Simulation summary

Formula & Case & Functional & Remark & Shortest Ti–N bond length [Å] & Largest bond length d(Ti–N) [Å] & Ti(surface)-O(adsorbate) bond distance [Å] \\
\hline
clean TiN(100) slab & surface Ti atom (bonded to 5 N, and to O of the adsorbate; 0.1 Å below the adsorbate-free surface's top heavy atom; one of 2 alike) beside intact adsorbed hexafluoroacetylacetone (enol), coverage 0.86 per nm² & r²SCAN+rVV10 & at best metastable, as a reacted form is lower & 2.07 & 2.13 & 2.21 \\